At the optB88-vdW//r2SCAN+rVV10 level, acetylacetone (enol) adsorbed on H-terminated Si(100)-(2×1), one H per surface dimer atom (1.18 nm² cell) (remark: not checked against measurements) shows an adsorption energy for molecular (undissociated) adsorption, negative if favourable of -0.52 eV.
According to r2SCAN+rVV10, gallium and tantalum co-doped tetragonal-phase HfO₂ (P42/nmc), at 12.5% and 12.5% of cation sites, respectively (stress-free, one quasi-random Hf24Ga4Ta4O64 cell) (remark: the tetragonal cell is distorted, and is tetragonal only on average; the cell is held, and may deform if free) has an effective frequency of the polar phonons of 145 cm⁻¹.
At the r2SCAN on r2SCAN+rVV10 geometries level, one Kr atom in hydrogenated a-SiCN containing 21 atom % H (Si₄₆N₃₂C₂₆H₂₈ supercell) (at one cell's lowest site, centred 2.54 Å from the nearest atom of the undisturbed glass, closest contact Kr to H 2.60 Å) (remark: not checked against measurements; the glass is a bond-switching model) shows an E_sol (vs. free gas, < 0 if bound) of -0.04 eV.
At the HSE06 on r2SCAN+rVV10 geometries level, an unsupported (100) nanosheet comprising 8 cationic layers of orthorhombic Pca21-ZrO₂ (polar axis c, bare) (remark: not checked against measurements; the k-mesh can miss a band edge) shows an ionisation energy I (mean of top and bottom faces) of 8.30 eV, an E_vac − E_CBM averaged over both faces of 3.19 eV and a calculated E_gap (counting any surface states) of 5.11 eV.
According to r2SCAN on HSE06 geometries, N replacing O (N_O) in rutile GeO₂ (charge 0, spin 1/2, about C2v symmetry, nucleus: O with 3 Ge at 1.88 to 1.92 Å, 2.69 Å from the atom with the most spin, mean of 4 alike) (remark: in a test radical the isotropic part was over 25% off the all-electron value) has a Fermi contact hyperfine coupling a_iso of ¹⁷O of -7.06 MHz and an anisotropic ¹⁷O hyperfine coupling constant b (A∥ = a + 2b) of -3.89 MHz.
According to DFT (PBEsol), Gd-doped polar orthorhombic ZrO₂ (Pca2₁) with Gd on 6.25% of cation sites and charge-compensating vacancies on 1.56% of O sites ((001) film at +3% biaxial strain, one quasi-random Zr30Gd2O63 cell, single domain, axis 1 the long one and 3 along the polarization as counted from fluorite) (remark: not checked against measurements) has a d33,eff of a clamped film along the film normal of -6.94 pm/V.
At the DLPNO-CCSD(T)/CBS//B3LYP-D4 plus ωB97M-V/SMD solvation with no outer waters level, the aqueous equilibrium [Sb(OH)4]⁻ + C4H6O6 ⇌ [Sb(C4H3O6)(OH)]⁻ + 3 H2O (ligand, in any protonation state: L-tartrate) (remark: not checked against measurements, and ωB97M-V/SMD's mean absolute error on binding constants is 8.1 log units) shows a log K at 25 °C of 17.6.
At the r2SCAN+rVV10 level, one H2O molecule in amorphous SiO2 of ordinary density, built by bond switching (at one cell's bottleneck, in a ring of 7 Si and 7 O atoms, centred 2.33 Å from the nearest atom of the undisturbed glass, closest contact H to O 1.80 Å) (remark: not checked against measurements; the glass is a bond-switching model) shows an ETS − E_gas for permeation (TS: highest point of the easiest path through the glass, gas: free-gas reference state) of 0.25 eV, an Ea for diffusion (highest transition state on the easiest route through the glass vs. the most stable site) of 0.86 eV and a ZPE correction to the permeation barrier of 0.10 eV.
According to PBE0-D3(BJ)//ωB97X-D3(BJ), the gas-phase dissociative electron attachment e⁻ + Hdmap → CH2NMe2 + CH3CHOH⁻ (parent molecule: 1-dimethylamino-2-propanol) (remark: not checked against measurements) has a thermodynamic threshold energy at 0 K of 3.66 eV.
According to r2SCAN with HSE06 band edges, Si on S's site in zinc-blende CdS [F-43m] (in the growth that favours it most, with chemical potentials relative to the elements of 0 eV for Si and -1.61 eV for S) (remark: not checked against measurements) has a ΔEf(q = +3) with the Fermi energy at the VBM of 0.03 eV, a ΔEf(q = +2) with the Fermi energy at the VBM of 0.47 eV, a ΔEf(q = +1) with the Fermi energy at the VBM of 1.71 eV, a ΔEf(q = 0) with the Fermi energy at the VBM of 2.84 eV, a ΔEf(q = -1) with the Fermi energy at the VBM of 4.40 eV and a ΔEf(q = -2) with the Fermi energy at the VBM of 6.82 eV.
According to r2SCAN+rVV10, Ca substituting for Ga at the 180° domain wall on (21-30) in wurtzite GaN (an IDB* with a kink every 2½ cells, whose step moves those kinks, charge -1, one defect per 87 Å² of wall) (remark: not checked against measurements; uncorrected for its images' field, which can attract the wall) has an activation energy for the domain wall to step through the defect (easier direction) of 0.873 eV, a harder-direction activation barrier for a domain-wall step across the defect of 0.889 eV, an overall activation energy for the domain wall to cross the defect, easier direction of 1.390 eV and an overall energy barrier for the domain wall to pass the defect, harder direction of 1.475 eV.
At the LAK on r2SCAN geometries level, a Zn atom (bonded to 4 O; 2.59 Å from the defect) at interstitial H (charge -1; as a hydroxyl; nearest metals Zn at 2.5 Å, Ga at 2.6 Å, Zn at 2.6 Å, Zn at 2.6 Å and Zn at 2.6 Å) in amorphous oxide of Ga and Zn in the atomic ratio 1:1 (remark: such values missed their lab check; a learned potential made the glass; it may ionize in a larger cell; metals trap two of the electrons, and in HSE06 such forms are almost never as stable as charge +1; includes a lasting rearrangement of the glass) shows a ⁶⁷Zn quadrupole coupling constant (C_Q) of -25.1 MHz.
At the r2SCAN+rVV10 level, Mo(CO)6 adsorbed on a full inhibitor layer of CF3COOH (bound by CF3COOH → C2OF3* + O* + ½ H2; 3.4 per nm²), less one molecule per cell, on W (110), bare (1.48 nm² cell) (remark: not checked against measurements; the adsorbed precursor has a lower state, perhaps behind a barrier) shows an adsorption energy for molecular (undissociated) adsorption, negative if favourable of -1.47 eV.
At the HISS level, a stack of HfO2 on In-terminated InAs(001) (interface 2, the lower cation-terminated (001) face of InAs against HfO2) (remark: one small model of the interface; the same calculation in HSE06 missed its lab check) shows a ΔEV = EV(InAs) − EV(a-HfO₂) of 2.64 eV and a conduction band minimum of amorphous HfO₂ relative to the InAs conduction band minimum of 3.16 eV.
According to PBEsol + Boltzmann transport with electron-phonon scattering, melonite (NiTe₂) (remark: the same calculation in r2SCAN missed its lab check on Hall coefficients for a constant mean free path; without dispersion, so weakly bound layers or chains may lie too far apart; may not be converged) has an ordinary Hall effect (OHE) coefficient in a weak a-axis magnetic field at 295 K (negative for electrons) of -0.259 ×10⁻¹⁰ m³/C, a low-field ordinary RH (295 K, H ∥ c) of 0.200 ×10⁻¹⁰ m³/C, a directionally averaged low-field Hall coefficient R0 at T = 295 K of -0.106 ×10⁻¹⁰ m³/C and a lattice-scattering-limited Hall mobility at 295 K based on averages over directions of 0.59 cm² V⁻¹ s⁻¹.
At the HSE06 hybrid DFT level, a B self-interstitial (Bᵢ) in cubic BN [F-43m, cubic] (in its lowest form at each charge) (remark: not checked against measurements) shows a ΔEf (q = 0) at a hydrostatic volume change ΔV/V0 = -1.5% of 471 meV, a ΔEf (q = 0) at a hydrostatic volume change ΔV/V0 = +1.5% of -461 meV, a formation energy shift for q = 0 under -2% in-plane biaxial strain on (001), energetically preferred orientation of 597 meV, a formation energy shift for q = 0 under +2% in-plane biaxial strain on (001), energetically preferred orientation of -1143 meV, a formation enthalpy change of the defect in charge state 0 with uniaxial loading along [110] to -1% strain, preferred orientation of 106 meV and a formation enthalpy change of the defect in charge state 0 with uniaxial loading along [110] to +1% strain, preferred orientation of -297 meV.
According to rev-vdW-DF2 on r2SCAN+rVV10 geometries, one He atom in amorphous Si2N2O (at one cell's bottleneck, in a ring of 5 Si, 4 N and 1 O atoms, centred 2.1 Å from the nearest atom of the undisturbed glass, closest contact He to N 2.23 Å) (remark: not checked against measurements; a learned potential made the glass) has an ETS − E_gas for permeation (TS: highest point of the easiest path through the glass, gas: free-gas reference state) of 0.92 eV and an Ea for diffusion (highest transition state on the easiest route through the glass vs. the most stable site) of 0.89 eV.
At the r2SCAN with HSE06 band edges level, Fe at an interstitial site (Feᵢ) in monoclinic B₄C [Cm, monoclinic] (remark: a lower state may be missing; such peaks were too low in GaN) shows a peak photon energy emitted if electron capture by the +1 charge state is radiative of 1.65 eV.
At the HSE06 on r2SCAN geometries level, an O atom (bonded to 2 In and 1 Ga; 3.28 Å from the defect) at an O vacancy (charge +2; the missing O was bonded to 2 In and 2 Zn; nearest metals Zn at 2.4 Å, In at 2.4 Å, In at 2.4 Å, Zn at 2.9 Å and Zn at 3.4 Å) in amorphous indium gallium zinc oxide with an atomic ratio of In:Ga:Zn = 1:1:4 (remark: such values missed their lab check; a learned potential made the glass) shows a ¹⁷O quadrupolar coupling constant C_Q of 4.85 MHz.
At the r2SCAN-D4/SMD//B3LYP-D4 level, the aq. reaction producing GeHF₂(OH) + SiH₄ from H₂O + GeHF₂(SiH₃) (undissociated molecules at 1 mol/L in pure water, no explicit solvent) (remark: checked against only a few measurements) shows a Gibbs free energy of reaction at 25 °C of -32.7 kJ mol⁻¹.
According to r2SCAN+rVV10 with PBEsol's Born charges and ε∞, Zr-substituted perovskite CaTiO₃ (2 Zr on Ti sites per 8 formula units) (one quasi-random cell, stress-free, space group P21, pseudocubic axes a ≤ b ≤ c, single domain at 0 K and fixed strain) (remark: this method missed its lab check; a very soft mode makes the permittivity uncertain along one axis; functionals give different space groups; r2SCAN+rVV10 overestimates undoped CaTiO3's permittivity) has an average static dielectric constant of 230, an a-axis static dielectric constant of 500, a static relative permittivity along the b axis of 105 and a static k value in the c direction of 82.3.
At the DFT-LDA level, Al₀.₇₅Sc₀.₂₅N:Lu (8.33 cat%), layered hexagonal structure with the layers fixed flat (stress-free, one quasi-random Al32Sc12Lu4N48 cell) (remark: not checked against measurements) shows a total energy relative to the wurtzite structure of 64.0 meV per formula unit.
At the RPBE level, the (22-41) twin interface in TaN (WC type) (remark: not checked against measurements) shows an ideal work of separation of 3.01 J/m^2.
At the r2SCAN-D4//ωB97X-D3(BJ) level, gaseous tBu-amd (name: the neutral radical of the N,N'-di-tert-butylacetamidinato ligand) (remark: not checked against measurements) shows a vertical ionization potential of 8.11 eV, an adiabatic ionization energy (AIE) including structural rearrangement of the cation of 5.28 eV, a vertical first electron affinity of 1.72 eV and a VDE (anion) of 1.99 eV.